Relaxed structures from a DFT study of interstitial H in amorphous Sn-Zn oxide (Sn:Zn = 1:2)

They can include metastable forms and reference structures, such as a clean host or a free molecule. Learned potentials proposed many of the starting structures, and made any amorphous part.

A periodic cell (HO88Sn22Zn44, charge -1), relaxed in r2SCAN:
155
Lattice="12.3162 0 0 0 12.3162 0 0 0 12.3162" pbc="T T T"
Zn 0.291 2.898 0.011
O 4.673 7.701 0.094
O 1.922 1.646 0.266
O 10.752 2.308 0.393
O 4.848 0.956 0.459
Zn 3.747 2.695 0.495
Zn 1.107 7.507 0.583
Zn 6.727 1.671 0.733
O 0.181 4.617 0.761
O 2.589 6.115 0.835
O 2.105 9.115 0.824
O 5.023 10.286 0.794
Zn 10.831 0.379 0.87
O 5.623 3.455 0.882
O 11.444 9.807 0.906
Sn 11.007 6.042 0.951
O 9.514 7.478 1.032
Sn 0.868 10.656 1.433
O 8.179 2.983 1.483
Sn 9.539 9.485 1.511
O 7.472 9.486 1.797
O 9.383 11.643 1.825
Sn 4.262 6.742 1.856
O 2.634 11.612 1.867
Sn 4.701 11.866 1.969
O 0.067 0.241 2.133
Zn 10.042 3.046 2.057
O 2.485 3.167 2.109
Zn 1.433 4.916 2.201
O 0.057 7.101 2.208
Sn 1.991 1.186 2.303
O 6.659 0.406 2.388
Sn 6.793 4.125 2.378
O 6.053 5.995 2.367
O 10.233 4.975 2.453
O 3.971 1.102 3.079
O 4.503 8.302 3.131
O 3.343 5.654 3.326
O 10.252 9.087 3.434
O 0.959 9.915 3.382
Sn 8.353 12.153 3.441
Zn 3.678 3.714 3.465
Sn 6.382 9.203 3.452
O 10.983 2.684 3.655
O 5.17 10.821 3.749
O 5.532 3.37 3.804
Sn 12.072 8.2 3.944
Zn 11.754 0.996 4.045
Zn 5.765 1.448 3.999
O 7.928 4.62 3.959
Zn 2.885 9.045 3.952
O 0.727 4.681 4.098
O 1.465 0.945 4.232
O 7.477 7.736 4.16
Sn 11.063 4.643 4.267
Zn 6.71 6.054 4.426
O 7.792 10.463 4.426
O 10.094 0.031 4.497
Zn 9.322 7.707 4.622
O 10.927 6.627 4.706
O 7.699 1.308 4.766
Zn 2.114 5.856 4.801
O 1.628 7.752 4.761
Zn 1.396 11.295 4.862
Zn 3.003 1.489 5.328
Zn 8.126 3.304 5.362
O 3.078 3.448 5.371
O 2.978 10.348 5.441
Zn 10.834 10.695 5.424
O 4.766 0.685 5.657
O 9.947 4.037 5.832
O 11.717 9.051 5.809
Zn 4.809 4.066 5.875
O 5.864 9.149 5.899
Sn 4.823 10.966 5.865
O 12.292 11.948 5.984
O 5.808 5.796 6.087
Zn 9.144 0.69 6.162
O 6.484 3.219 6.54
O 8.978 8.208 6.548
Sn 7.827 9.857 6.461
Zn 1.459 3.75 6.557
O 1.77 5.77 6.732
Zn 1.392 7.863 6.704
O 9.382 11.12 6.698
Zn 6.206 1.326 6.834
O 6.649 11.566 6.779
Zn 5.36 7.508 6.897
O 12.148 2.759 7.044
O 2.317 1.047 7.093
O 8.733 2.094 7.413
Sn 0.396 0.837 7.508
O 3.505 7.617 7.54
Sn 10.17 3.583 7.798
Zn 10.904 8.588 7.777
O 8.533 4.965 7.884
O 4.546 4.404 7.991
Sn 6.546 4.745 7.973
Zn 8.499 6.918 7.969
O 4.427 10.822 8.011
O 0.504 8.369 8.295
O 11.006 0.785 8.434
O 2.202 3.729 8.418
Sn 2.988 5.725 8.379
Zn 3.214 12.274 8.385
O 6.507 6.774 8.531
O 7.469 9.588 8.478
Zn 9.953 11.536 8.54
O 5.991 0.971 8.768
Zn 3.65 9.072 8.806
O 11.332 4.763 8.907
Sn 6.444 11.242 8.915
O 1.256 11.848 9.059
O 9.846 7.414 9.217
O 10.523 9.934 9.249
Zn 3.74 2.986 9.335
O 8.306 12.213 9.278
Sn 7.799 1.873 9.392
Zn 0.64 3.95 9.485
Zn 0.762 10.004 9.503
O 6.655 3.534 9.609
O 9.587 2.826 9.788
O 3.448 1.177 9.915
O 1.587 5.76 9.918
O 4.147 6.258 9.998
Zn 0.767 7.513 10.097
Zn 8.922 8.992 10.057
Zn 10.586 5.971 10.233
O 5.01 9.128 10.209
Zn 10.961 1.455 10.292
O 2.343 8.842 10.254
O 0.487 2.151 10.437
Sn 5.786 7.264 10.522
H 12.273 9.241 10.768
Sn 1.773 0.448 10.927
O 6.44 11.372 10.935
Zn 4.811 0.136 11.054
O 3.242 11.306 11.144
O 3.833 3.749 11.167
O 7.441 8.214 11.152
Zn 5.779 4.102 11.319
Zn 11.151 10.442 11.258
O 10.406 12.276 11.323
O 7.834 1.629 11.447
Zn 2.943 5.495 11.37
Zn 8.476 11.962 11.354
O 6.66 5.752 11.53
O 11.954 6.951 11.645
Zn 9.194 3.245 11.806
O 9.688 5.197 11.831
Sn 3.622 9.437 11.798
O 9.008 10.082 11.878
O 0.588 11.53 11.917
Zn 8.223 6.648 12.183
Zn 6.806 9.778 12.235

A periodic cell (HO88Sn22Zn44, charge -1), relaxed in HSE06:
155
Lattice="12.3162 0 0 0 12.3162 0 0 0 12.3162" pbc="T T T"
Zn 0.278 2.885 0.03
O 4.655 7.694 0.115
O 1.931 1.634 0.274
O 10.743 2.303 0.413
O 4.858 0.934 0.471
Zn 3.758 2.677 0.5
Zn 1.117 7.496 0.605
Zn 6.735 1.666 0.737
O 0.168 4.62 0.763
O 2.598 6.107 0.847
O 2.093 9.124 0.809
O 5.023 10.296 0.777
Zn 10.824 0.364 0.871
O 5.629 3.436 0.884
Sn 11.011 6.058 0.948
O 11.424 9.854 0.906
O 9.53 7.496 1.012
Sn 0.865 10.659 1.423
O 8.167 2.994 1.489
Sn 9.531 9.494 1.505
O 7.469 9.478 1.801
O 9.372 11.641 1.848
Sn 4.259 6.739 1.867
O 2.635 11.598 1.867
Sn 4.703 11.852 1.97
O 0.081 0.244 2.125
O 2.486 3.142 2.119
Zn 10.03 3.078 2.057
Zn 1.43 4.889 2.195
O 0.038 7.122 2.209
Sn 2.004 1.165 2.3
O 6.663 0.392 2.4
Sn 6.775 4.109 2.383
O 6.03 5.966 2.362
O 10.241 5.002 2.452
O 3.969 1.077 3.069
O 4.506 8.301 3.125
O 3.345 5.66 3.334
O 10.246 9.08 3.41
Sn 6.383 9.204 3.444
O 0.945 9.913 3.369
Zn 3.664 3.72 3.477
Sn 8.349 12.144 3.456
O 10.976 2.709 3.655
O 5.175 10.808 3.743
O 5.521 3.355 3.796
O 7.91 4.611 3.947
Sn 12.057 8.211 3.944
Zn 11.749 1.014 4.01
Zn 5.76 1.435 3.987
Zn 2.881 9.041 3.959
O 0.715 4.692 4.09
O 7.46 7.739 4.148
O 1.467 0.938 4.218
Sn 11.063 4.661 4.257
Zn 6.705 6.053 4.414
O 7.786 10.461 4.428
O 10.094 0.042 4.491
Zn 9.315 7.732 4.619
O 10.921 6.635 4.693
O 7.702 1.299 4.769
Zn 2.092 5.868 4.794
O 1.606 7.763 4.767
Zn 1.395 11.292 4.847
Zn 2.998 1.48 5.33
Zn 8.135 3.321 5.367
O 3.085 3.437 5.38
O 2.991 10.359 5.432
Zn 10.834 10.713 5.437
O 4.764 0.67 5.648
O 9.972 4.049 5.831
O 11.684 9.049 5.796
Zn 4.813 4.069 5.886
O 5.861 9.158 5.909
Sn 4.828 10.963 5.862
O 12.306 11.944 5.991
O 5.82 5.798 6.09
Zn 9.148 0.697 6.158
O 6.494 3.231 6.543
O 8.939 8.215 6.538
Sn 7.815 9.863 6.46
Zn 1.478 3.742 6.578
O 1.799 5.765 6.741
Zn 1.402 7.838 6.719
O 9.364 11.124 6.692
Zn 6.213 1.333 6.802
O 6.645 11.568 6.761
Zn 5.368 7.503 6.903
O 2.309 1.047 7.096
O 12.156 2.753 7.079
O 8.759 2.109 7.413
Sn 0.399 0.829 7.505
O 3.518 7.606 7.563
Sn 10.172 3.595 7.791
Zn 10.912 8.592 7.809
O 8.529 4.958 7.861
O 4.556 4.413 7.993
Sn 6.548 4.749 7.971
Zn 8.5 6.912 7.955
O 4.442 10.836 8.012
O 0.512 8.384 8.296
O 11.026 0.755 8.434
O 2.221 3.733 8.431
Sn 3.005 5.72 8.389
Zn 3.21 12.277 8.392
O 6.509 6.76 8.546
O 7.448 9.62 8.466
Zn 9.94 11.529 8.533
O 6.016 0.999 8.735
Zn 3.679 9.069 8.821
O 11.327 4.756 8.907
Sn 6.455 11.286 8.884
O 1.265 11.864 9.069
O 9.84 7.405 9.208
O 10.482 9.929 9.265
O 8.304 12.241 9.265
Sn 7.807 1.893 9.383
Zn 3.74 2.981 9.358
Zn 0.642 3.943 9.473
Zn 0.817 10.01 9.52
O 6.674 3.55 9.603
O 9.593 2.824 9.779
O 3.451 1.164 9.933
O 1.604 5.76 9.907
O 4.16 6.244 10.003
Zn 8.895 8.988 10.045
Zn 0.78 7.511 10.089
Zn 10.587 5.971 10.234
O 5.006 9.099 10.244
Zn 10.971 1.446 10.276
O 2.359 8.831 10.258
O 0.493 2.152 10.456
Sn 5.783 7.251 10.537
H 12.284 9.26 10.761
Sn 1.776 0.451 10.936
O 6.427 11.372 10.89
Zn 4.796 0.096 11.079
O 7.436 8.198 11.145
O 3.221 11.286 11.148
O 3.841 3.745 11.18
Zn 5.786 4.102 11.323
Zn 11.14 10.448 11.25
Zn 8.472 11.972 11.33
O 10.4 12.281 11.32
O 7.826 1.637 11.432
Zn 2.947 5.491 11.373
O 6.647 5.757 11.554
O 11.97 6.947 11.646
Zn 9.207 3.238 11.8
O 9.695 5.203 11.838
Sn 3.62 9.427 11.806
O 8.969 10.095 11.892
O 0.59 11.547 11.922
Zn 8.228 6.647 12.182
Zn 6.812 9.776 12.222

A periodic cell (HO88Sn22Zn44, charge +1), relaxed in r2SCAN:
155
Lattice="12.3162 0 0 0 12.3162 0 0 0 12.3162" pbc="T T T"
O 4.593 7.697 0.085
O 1.876 1.584 0.205
O 4.835 0.945 0.471
O 10.745 2.404 0.473
Zn 3.735 2.665 0.452
O 0.222 4.641 0.462
Zn 1.116 7.57 0.575
Zn 6.717 1.676 0.745
O 2.542 6.116 0.818
O 4.981 10.298 0.794
O 5.593 3.447 0.885
Sn 10.907 6.196 0.934
O 2.109 9.139 0.865
O 11.42 9.779 0.922
Zn 10.719 0.488 0.96
O 9.415 7.552 1.07
O 8.158 3.055 1.418
Sn 0.848 10.671 1.437
Sn 9.499 9.561 1.581
O 7.449 9.541 1.829
Sn 4.258 6.752 1.859
O 2.617 11.629 1.865
O 2.428 3.171 2.023
O 9.388 11.682 1.959
Sn 4.699 11.872 1.994
O 0.039 0.24 2.086
Zn 9.939 3.059 2.128
Zn 1.457 4.973 2.154
O 0.04 7.092 2.158
Sn 1.961 1.192 2.274
O 6.075 6.035 2.324
O 6.663 0.426 2.408
Sn 6.757 4.152 2.362
O 10.369 4.963 2.381
O 3.938 1.128 3.095
O 4.515 8.3 3.144
O 3.336 5.636 3.286
Zn 3.638 3.682 3.403
O 0.949 9.91 3.379
O 10.277 9.103 3.462
Sn 6.387 9.196 3.493
Sn 8.328 12.199 3.584
O 10.916 2.676 3.697
O 5.496 3.416 3.795
O 5.194 10.829 3.762
O 7.956 4.601 3.916
Sn 12.1 8.19 3.934
Zn 5.746 1.489 3.983
O 0.728 4.69 3.975
Zn 2.901 9.026 3.973
Zn 11.731 0.994 4.079
O 1.433 0.964 4.2
O 7.499 7.72 4.151
Sn 11.083 4.649 4.255
Zn 6.761 6.031 4.458
O 7.832 10.441 4.471
Zn 9.333 7.695 4.61
O 10.07 0.06 4.658
O 10.941 6.627 4.674
O 1.643 7.703 4.728
O 7.611 1.35 4.817
Zn 2.128 5.785 4.8
Zn 1.437 11.308 4.833
Zn 3.04 1.467 5.263
Zn 8.171 3.268 5.334
O 3.073 3.446 5.329
O 2.995 10.344 5.438
Zn 10.87 10.656 5.417
O 4.797 0.675 5.677
Zn 4.827 4.046 5.833
O 9.952 4.109 5.836
O 11.752 9.007 5.814
O 5.882 9.132 5.915
Sn 4.845 10.964 5.877
O 0.009 11.93 5.958
O 5.794 5.815 6.085
Zn 9.541 0.62 6.522
O 6.517 3.26 6.524
Sn 7.866 9.827 6.488
Zn 1.521 3.643 6.588
O 9.006 8.16 6.558
Zn 6.396 1.306 6.71
O 1.761 5.707 6.723
Zn 1.429 7.801 6.684
O 9.509 10.951 6.842
O 6.708 11.518 6.784
Zn 5.281 7.508 6.885
O 2.311 1.113 7.041
O 12.133 2.758 7.146
O 8.754 2.137 7.41
Sn 0.407 0.813 7.498
O 3.425 7.628 7.555
Zn 10.899 8.413 7.622
Sn 10.132 3.688 7.801
O 8.526 5.042 7.943
O 4.536 4.402 7.981
Sn 6.532 4.757 7.955
Zn 8.396 6.999 8.037
O 4.443 10.836 8.008
Zn 3.279 0.039 8.298
O 10.923 0.617 8.278
O 0.439 8.239 8.266
O 2.207 3.694 8.441
Sn 2.958 5.68 8.383
O 6.45 6.799 8.543
O 7.563 9.597 8.548
O 6.07 0.983 8.686
Zn 10.001 11.27 8.724
Zn 3.549 9.108 8.811
O 11.316 4.849 8.913
Sn 6.486 11.267 8.894
O 1.28 11.857 8.979
O 9.809 7.569 9.22
Zn 3.784 2.97 9.318
Zn 0.688 9.998 9.305
O 8.381 12.199 9.283
Sn 7.814 1.887 9.375
Zn 0.584 3.884 9.41
O 6.671 3.551 9.595
O 11.045 9.971 9.582
O 9.613 2.845 9.786
O 3.47 1.163 9.894
O 1.568 5.662 9.988
O 4.088 6.292 9.975
Zn 0.782 7.417 10.023
Zn 10.909 1.385 10.138
Zn 10.49 6.038 10.189
Zn 8.879 8.979 10.209
O 4.889 9.109 10.207
O 0.436 2.058 10.345
O 2.129 8.921 10.257
Sn 5.728 7.277 10.523
Sn 1.768 0.381 10.86
O 6.431 11.375 10.912
Zn 4.808 0.132 11.057
O 3.862 3.731 11.148
O 3.248 11.301 11.115
O 7.347 8.245 11.225
Zn 5.818 4.062 11.318
O 10.36 0.085 11.406
O 7.804 1.658 11.43
Zn 3.023 5.474 11.381
Zn 11.101 10.569 11.43
Zn 8.429 12.015 11.365
O 6.601 5.764 11.529
O 11.966 7.032 11.636
Zn 9.213 3.282 11.802
O 9.66 5.297 11.821
Sn 3.568 9.454 11.802
O 0.617 11.365 11.814
O 8.984 10.133 11.891
H 0.598 5.157 12.044
Zn 0.245 2.72 12.255
Zn 8.094 6.675 12.274
Zn 6.743 9.817 12.28

A periodic cell (HO88Sn22Zn44, charge +1), relaxed in HSE06:
155
Lattice="12.3162 0 0 0 12.3162 0 0 0 12.3162" pbc="T T T"
O 4.577 7.695 0.102
O 1.884 1.57 0.214
O 4.844 0.924 0.482
O 10.743 2.401 0.487
Zn 3.748 2.648 0.458
O 0.219 4.638 0.48
Zn 1.128 7.552 0.601
Zn 6.723 1.671 0.753
O 2.554 6.105 0.826
O 2.093 9.146 0.845
O 4.979 10.306 0.78
O 5.604 3.431 0.886
Sn 10.904 6.217 0.94
O 11.405 9.818 0.924
Zn 10.717 0.48 0.963
O 9.425 7.573 1.044
O 8.15 3.06 1.43
Sn 0.844 10.674 1.431
Sn 9.493 9.57 1.573
O 7.45 9.536 1.83
Sn 4.258 6.748 1.866
O 2.619 11.612 1.863
O 2.44 3.141 2.035
O 9.379 11.68 1.974
Sn 4.702 11.858 1.995
O 0.054 0.242 2.079
Zn 9.941 3.098 2.122
Zn 1.468 4.938 2.148
O 0.016 7.119 2.16
Sn 1.979 1.168 2.272
O 6.051 6.004 2.325
O 6.667 0.407 2.42
Sn 6.745 4.136 2.367
O 10.369 4.996 2.387
O 3.94 1.096 3.088
O 4.52 8.295 3.139
O 3.333 5.638 3.285
Zn 3.634 3.685 3.42
O 10.267 9.092 3.434
O 0.934 9.91 3.367
Sn 6.391 9.198 3.485
Sn 8.328 12.191 3.594
O 10.918 2.705 3.693
O 5.495 3.396 3.788
O 5.199 10.812 3.759
O 7.938 4.596 3.909
Sn 12.083 8.204 3.933
Zn 5.746 1.472 3.977
O 0.718 4.702 3.969
Zn 2.902 9.021 3.982
Zn 11.733 1.018 4.053
O 7.482 7.726 4.146
O 1.44 0.954 4.187
Sn 11.082 4.666 4.251
Zn 6.749 6.033 4.445
O 7.826 10.442 4.475
O 10.073 0.076 4.647
Zn 9.327 7.717 4.606
O 10.938 6.635 4.668
O 1.621 7.719 4.735
O 7.621 1.341 4.816
Zn 2.105 5.804 4.786
Zn 1.435 11.302 4.825
Zn 3.04 1.454 5.267
Zn 8.173 3.278 5.333
O 3.086 3.429 5.336
O 3.01 10.353 5.431
Zn 10.87 10.682 5.429
O 4.801 0.656 5.669
Zn 4.833 4.047 5.846
O 9.976 4.109 5.836
O 11.714 9.014 5.794
O 5.886 9.141 5.932
Sn 4.853 10.957 5.879
O 0.019 11.934 5.964
O 5.804 5.814 6.09
Zn 9.54 0.633 6.512
O 6.524 3.267 6.53
Sn 7.859 9.835 6.488
Zn 1.542 3.639 6.598
O 8.982 8.171 6.554
Zn 6.392 1.312 6.698
O 1.796 5.702 6.726
Zn 1.45 7.778 6.7
O 9.491 10.964 6.833
O 6.705 11.518 6.777
Zn 5.291 7.503 6.896
O 2.307 1.098 7.044
O 12.151 2.754 7.173
O 8.77 2.151 7.417
Sn 0.411 0.811 7.495
O 3.435 7.619 7.575
Zn 10.897 8.401 7.608
Sn 10.126 3.696 7.797
O 8.522 5.038 7.925
O 4.548 4.409 7.986
Sn 6.535 4.758 7.955
Zn 8.397 6.994 8.034
O 4.459 10.843 8.008
Zn 3.268 0.027 8.311
O 10.936 0.619 8.271
O 0.435 8.248 8.256
O 2.226 3.698 8.447
Sn 2.977 5.673 8.388
O 7.565 9.627 8.54
O 6.453 6.786 8.558
O 6.093 0.998 8.67
Zn 10.001 11.282 8.709
Zn 3.557 9.107 8.825
O 11.305 4.836 8.911
Sn 6.501 11.297 8.874
O 1.27 11.871 8.989
O 9.807 7.564 9.217
Zn 3.778 2.963 9.341
Zn 0.673 10.005 9.308
O 8.383 12.221 9.276
Sn 7.819 1.901 9.373
Zn 0.585 3.873 9.384
O 6.686 3.561 9.59
O 11.03 9.981 9.587
O 9.61 2.845 9.784
O 3.464 1.148 9.907
O 1.582 5.669 9.962
O 4.096 6.282 9.979
Zn 0.8 7.42 10.015
Zn 10.915 1.387 10.128
Zn 10.497 6.036 10.193
Zn 8.869 8.983 10.198
O 4.875 9.085 10.235
O 2.124 8.929 10.255
O 0.441 2.058 10.363
Sn 5.72 7.268 10.535
Sn 1.767 0.38 10.869
O 6.422 11.37 10.876
Zn 4.796 0.099 11.077
O 3.229 11.286 11.119
O 3.867 3.727 11.16
O 7.34 8.235 11.211
Zn 5.82 4.065 11.319
Zn 8.428 12.022 11.345
O 10.355 0.097 11.406
O 7.795 1.662 11.421
Zn 3.015 5.468 11.376
Zn 11.093 10.588 11.429
O 6.586 5.771 11.545
O 11.986 7.002 11.643
Zn 9.22 3.271 11.802
O 9.669 5.306 11.833
Sn 3.561 9.449 11.807
O 0.614 11.38 11.82
O 8.962 10.14 11.894
H 0.566 5.169 12.064
Zn 0.246 2.713 12.267
Zn 8.104 6.675 12.255
Zn 6.745 9.811 12.268

A periodic cell (HO88Sn22Zn44, charge +1), relaxed in r2SCAN:
155
Lattice="12.3162 0 0 0 12.3162 0 0 0 12.3162" pbc="T T T"
H 10.255 7.95 0.022
O 4.634 7.726 0.101
O 1.87 1.589 0.224
O 4.838 0.937 0.487
O 10.738 2.428 0.458
Zn 3.729 2.66 0.466
O 0.296 4.619 0.597
Zn 1.135 7.501 0.559
Zn 6.707 1.678 0.754
O 2.589 6.125 0.822
O 9.673 7.638 0.751
O 2.085 9.117 0.835
O 5.005 10.294 0.798
O 5.579 3.45 0.886
Sn 11.114 5.924 0.887
O 11.389 9.834 0.916
Zn 10.753 0.528 0.952
O 8.139 3.045 1.418
Sn 0.852 10.662 1.427
Sn 9.49 9.681 1.615
O 7.472 9.45 1.827
Sn 4.266 6.747 1.859
O 2.621 11.607 1.861
O 9.385 11.741 1.986
Sn 4.708 11.857 2.003
O 0.04 0.234 2.091
O 2.482 3.136 2.057
Zn 9.922 3.077 2.114
Zn 1.478 4.906 2.144
O 0.039 7.079 2.141
Sn 1.972 1.174 2.28
O 6.669 0.421 2.425
Sn 6.745 4.144 2.368
O 10.24 5.021 2.413
O 6.07 6.028 2.353
O 3.937 1.078 3.122
O 4.519 8.297 3.146
O 3.331 5.64 3.297
Zn 3.644 3.699 3.442
O 10.237 9.031 3.403
O 0.929 9.904 3.365
Sn 6.395 9.177 3.507
Sn 8.323 12.228 3.623
O 10.903 2.684 3.672
O 5.496 3.402 3.805
O 5.218 10.816 3.77
O 7.934 4.592 3.929
Sn 12.085 8.176 3.9
Zn 5.727 1.481 3.992
O 0.717 4.666 3.998
Zn 2.9 9.008 3.975
Zn 11.731 1.011 4.054
O 1.423 0.95 4.206
O 7.5 7.702 4.176
Sn 11.068 4.647 4.251
Zn 6.733 6.018 4.465
O 7.856 10.436 4.465
Zn 9.334 7.667 4.632
O 10.084 0.076 4.679
O 10.951 6.62 4.693
O 1.625 7.712 4.727
O 7.596 1.357 4.846
Zn 2.101 5.795 4.785
Zn 1.431 11.295 4.83
Zn 3.028 1.459 5.276
O 3.064 3.433 5.35
Zn 8.152 3.279 5.352
O 2.997 10.334 5.428
Zn 10.887 10.687 5.458
O 4.789 0.665 5.69
O 9.942 4.106 5.833
O 11.704 9.006 5.767
Zn 4.805 4.04 5.866
O 5.89 9.128 5.92
Sn 4.843 10.957 5.877
O 0.037 11.903 6.002
O 5.778 5.81 6.1
Zn 9.557 0.634 6.543
O 6.501 3.26 6.539
Sn 7.872 9.829 6.488
Zn 1.492 3.668 6.585
O 9.003 8.155 6.574
Zn 6.385 1.306 6.712
O 1.767 5.72 6.716
Zn 1.433 7.797 6.686
O 6.707 11.51 6.783
Zn 5.285 7.508 6.898
O 9.505 10.96 6.857
O 2.319 1.111 7.058
O 12.116 2.75 7.113
O 8.744 2.142 7.409
Sn 0.413 0.827 7.51
O 3.428 7.633 7.561
Zn 10.886 8.395 7.585
Sn 10.131 3.686 7.796
O 8.518 5.038 7.942
O 4.527 4.399 7.997
Sn 6.523 4.757 7.967
O 4.443 10.832 8.011
Zn 8.389 6.988 8.056
O 0.419 8.27 8.244
Zn 3.276 0.031 8.313
O 10.925 0.632 8.291
O 2.187 3.7 8.438
Sn 2.958 5.688 8.384
O 6.439 6.794 8.56
O 7.563 9.603 8.552
O 6.062 0.982 8.681
Zn 10.003 11.291 8.735
Zn 3.55 9.111 8.815
O 11.325 4.844 8.89
Sn 6.477 11.272 8.891
O 1.271 11.872 8.999
O 9.803 7.571 9.227
Zn 3.752 2.965 9.316
Zn 0.671 10.016 9.291
O 8.372 12.203 9.283
Sn 7.804 1.891 9.366
Zn 0.592 3.914 9.456
O 6.663 3.55 9.602
O 11.021 9.978 9.603
O 9.604 2.842 9.777
O 3.473 1.157 9.904
O 1.544 5.704 9.929
O 4.06 6.275 10.011
Zn 0.784 7.456 10.024
Zn 8.846 9.026 10.149
Zn 10.921 1.41 10.157
Zn 10.582 6.065 10.166
O 2.127 8.946 10.24
O 4.892 9.103 10.213
O 0.439 2.08 10.365
Sn 5.701 7.259 10.55
Sn 1.767 0.401 10.878
O 6.423 11.36 10.907
Zn 4.808 0.125 11.072
O 3.243 11.305 11.139
O 3.818 3.716 11.151
O 7.379 8.196 11.202
Zn 5.766 4.051 11.309
O 10.34 0.106 11.413
O 7.783 1.658 11.425
Zn 2.9 5.427 11.378
Zn 11.105 10.616 11.422
Zn 8.408 12.028 11.366
O 6.587 5.734 11.53
O 11.898 7.103 11.597
Zn 9.192 3.232 11.786
O 9.703 5.249 11.793
Sn 3.571 9.456 11.807
O 0.612 11.38 11.819
O 8.943 10.152 11.911
Zn 8.202 6.57 12.055
Zn 0.274 2.833 12.269
Zn 6.755 9.772 12.273

A periodic cell (HO88Sn22Zn44, charge +1), relaxed in HSE06:
155
Lattice="12.3162 0 0 0 12.3162 0 0 0 12.3162" pbc="T T T"
H 10.271 7.952 0.019
O 4.619 7.724 0.116
O 1.877 1.577 0.233
O 4.846 0.918 0.498
O 10.732 2.42 0.474
Zn 3.74 2.646 0.474
O 0.282 4.619 0.611
Zn 1.142 7.492 0.581
O 9.684 7.65 0.741
Zn 6.712 1.673 0.761
O 2.598 6.12 0.828
O 2.071 9.127 0.817
O 5.001 10.303 0.784
O 5.589 3.434 0.887
Sn 11.117 5.934 0.889
O 11.377 9.868 0.916
Zn 10.75 0.517 0.952
O 8.13 3.051 1.431
Sn 0.849 10.665 1.422
Sn 9.485 9.688 1.604
O 7.474 9.448 1.829
Sn 4.264 6.744 1.864
O 2.621 11.593 1.862
O 9.376 11.735 2.002
Sn 4.709 11.845 2.004
O 0.054 0.236 2.085
O 2.487 3.11 2.068
Zn 9.921 3.109 2.111
Zn 1.48 4.881 2.142
O 0.023 7.093 2.143
Sn 1.986 1.154 2.279
O 6.048 6 2.346
O 6.672 0.403 2.438
Sn 6.733 4.131 2.372
O 10.249 5.044 2.416
O 3.937 1.05 3.115
O 4.526 8.292 3.141
O 3.328 5.644 3.296
O 10.23 9.02 3.371
O 0.912 9.901 3.352
Zn 3.637 3.704 3.454
Sn 6.398 9.18 3.497
Sn 8.322 12.218 3.632
O 10.901 2.709 3.671
O 5.494 3.385 3.796
O 5.221 10.799 3.766
O 7.917 4.589 3.921
Sn 12.07 8.185 3.896
Zn 11.731 1.031 4.025
Zn 5.728 1.467 3.985
O 0.706 4.675 3.998
Zn 2.904 9.001 3.986
O 1.427 0.938 4.194
Sn 11.067 4.662 4.247
O 7.483 7.71 4.168
Zn 6.725 6.021 4.454
O 7.85 10.437 4.469
Zn 9.328 7.692 4.623
O 10.085 0.09 4.669
O 10.944 6.626 4.681
O 1.603 7.727 4.735
O 7.606 1.349 4.842
Zn 2.079 5.813 4.774
Zn 1.429 11.287 4.821
Zn 3.028 1.447 5.279
Zn 8.155 3.288 5.35
O 3.078 3.417 5.355
O 3.013 10.342 5.421
Zn 10.884 10.708 5.465
O 4.793 0.647 5.681
O 11.661 9.008 5.742
O 9.965 4.104 5.834
Zn 4.812 4.043 5.878
O 5.894 9.137 5.937
Sn 4.851 10.951 5.879
O 0.048 11.898 6.011
O 5.791 5.811 6.105
Zn 9.556 0.646 6.535
O 6.509 3.267 6.544
Sn 7.864 9.836 6.489
Zn 1.515 3.663 6.595
O 8.978 8.166 6.568
Zn 6.381 1.313 6.7
O 1.804 5.714 6.721
Zn 1.457 7.772 6.702
O 9.488 10.971 6.848
O 6.705 11.511 6.776
Zn 5.296 7.503 6.91
O 2.314 1.097 7.06
O 12.135 2.747 7.142
O 8.759 2.156 7.416
Sn 0.417 0.823 7.505
O 3.439 7.624 7.581
Zn 10.884 8.386 7.568
Sn 10.125 3.693 7.793
O 8.514 5.033 7.922
O 4.539 4.408 8.002
Sn 6.526 4.758 7.967
Zn 8.39 6.981 8.049
O 4.458 10.84 8.011
O 0.415 8.279 8.232
Zn 3.265 0.022 8.326
O 10.937 0.633 8.282
O 2.207 3.706 8.447
Sn 2.976 5.682 8.392
O 7.564 9.632 8.546
O 6.443 6.781 8.575
O 6.085 0.998 8.666
Zn 10.003 11.301 8.72
Zn 3.56 9.112 8.828
O 11.311 4.833 8.891
Sn 6.491 11.301 8.871
O 1.262 11.888 9.009
O 9.8 7.567 9.221
Zn 3.749 2.959 9.339
Zn 0.66 10.023 9.292
O 8.374 12.224 9.275
Sn 7.81 1.904 9.365
Zn 0.592 3.906 9.432
O 6.678 3.559 9.597
O 11.011 9.989 9.605
O 9.602 2.842 9.775
O 3.467 1.144 9.918
O 1.558 5.711 9.912
O 4.072 6.265 10.014
Zn 0.794 7.459 10.013
Zn 10.928 1.411 10.145
Zn 8.833 9.022 10.14
Zn 10.581 6.064 10.172
O 2.122 8.953 10.237
O 4.88 9.08 10.24
O 0.444 2.083 10.386
Sn 5.696 7.252 10.565
Sn 1.765 0.403 10.887
O 6.415 11.357 10.872
Zn 4.796 0.094 11.092
O 3.224 11.292 11.143
O 3.825 3.714 11.164
O 7.372 8.188 11.197
Zn 5.771 4.056 11.312
Zn 8.407 12.032 11.345
O 10.335 0.115 11.41
O 7.776 1.661 11.416
Zn 2.901 5.425 11.375
Zn 11.101 10.632 11.419
O 6.578 5.742 11.545
O 11.907 7.092 11.601
Zn 9.199 3.222 11.787
O 9.708 5.257 11.806
Sn 3.564 9.452 11.811
O 0.61 11.397 11.826
O 8.924 10.157 11.915
Zn 8.202 6.571 12.061
Zn 0.269 2.825 12.286
Zn 6.755 9.77 12.263
